{"compound": "niobium disulfide (NbS₂)", "space_group": "R-3m", "system": "isolated sheet, 1L nanosheet", "method": "LDA+SOC", "DOS within ~0.2 eV of EF [states/eV per atom]": 0.602}
{"compound": "In₂GaAl₄PAs₆", "space_group": "Cm", "method": "DFT (PBE)", "average distance between Ga and its 4 nearest neighbours [Å]": 2.476, "average distance between In and its 4 nearest neighbours [Å]": 2.633}
{"compound": "Bi₂Sb₂Se₃Te₃(010) slab", "space_group": "Cm", "system": "8.4 Å slab", "method": "DFT (PBE)", "surface energy σ [J/m^2]": 0.24}
{"compound": "CdMnTe₂", "space_group": "P-3m1", "method": "DFT (PBEsol)", "DOS within ~0.2 eV of EF [states/eV per atom]": 0.453, "average band velocity magnitude at EF [10⁵ m/s]": 3.891, "DOS spin polarization near EF [%]": -8.37, "largest atomic spin magnetic moment [μ_B]": 3.974}
{"compound": "LiMnAsO4", "space_group": "I-4", "system": "(100) surface, 10.0 Å film", "method": "DFT (PBE)", "⟨dNN⟩ [Å]": 1.789, "separation of the film's two opposite outermost atomic planes [Å]": 9.481, "closest atom–atom distance [Å]": 1.676}
{"compound": "fluorite CdF2", "space_group": "Fm-3m", "system": "(110) surface, 9.7 Å film", "experimental value": "CdF2 (fluorite, Fm-3m): electron affinity 4 eV (single crystal, photoemission yield)", "method": "DFT (PBEsol)", "EA [eV]": 4.77}
{"compound": "InGa₂AlO₆", "space_group": "R3", "system": "substitutional Ge impurity at the Al site, 1/4 substitution", "method": "r2SCAN meta-GGA", "substitutional energy [eV]": 5.72}
{"compound": "ordered CoGe₀.₅Si₀.₅(001) slab", "space_group": "P2₁", "system": "17.9 Å slab", "method": "r2SCAN meta-GGA", "calculated bandgap energy [eV]": 0.00}
{"compound": "indium oxide (In₂O₃)", "system": "slab cut parallel to the (0001) plane, with a thickness of about 10 Å", "method": "HSE06@PBE", "EA [eV]": 4.92}
{"compound": "PbGe9", "space_group": "Cm", "method": "GFN1-xTB (tight binding)", "calculated bandgap energy [eV]": 0.00}
{"compound": "SnSi₂CGe₂", "space_group": "P3m1", "system": "substitutional Ga impurity at the Sn site (4-fold site), 1/6 substitution", "method": "DFT (PBEsol)", "remark": "doubtful", "total magnetization of the cell [μ_B]": 0.376, "largest atomic spin magnetic moment [μ_B]": 0.044}
{"compound": "PdNiGe₂(010) slab", "space_group": "P2₁/m", "system": "3.5 Å slab", "method": "MACE-MPA-0 (machine-learned potential)", "surface energy σ [J/m^2]": 0.89}